Simulation summary

Task: estimate the LDA result for monoclinic Nb2LuYO8 in No. 5.
Answer: calculated band gap 3.3 eV

Q: What does HSE06 give for triclinic FeN4 in No. 2?
A: The largest spin moment on one atom is 0.001 μB.

Task: estimate the HSE06 result for orthorhombic ordered RbCuTe0.5Se0.5 in No. 38.
Answer: calculated smallest direct gap 2.529 eV

Task: estimate the PBEsol result for Al4NPAs2 in I-4.
Answer: formation energy -0.6 eV per atom